compound, functional, remark, low-frequency dielectric constant
"amorphous SiSrON (37.4 at.% Si, 3.7 at.% Sr, 19.4 at.% O and 39.4 at.% N)", DFT (r2SCAN), a learned potential made the glass, 8.47
"amorphous silicon aluminum titanium oxide (Al/(Si+Al+Ti) = 0.2, Ti/(Si+Al+Ti) = 0.16)", DFT (r2SCAN), a learned potential made the glass, 5.46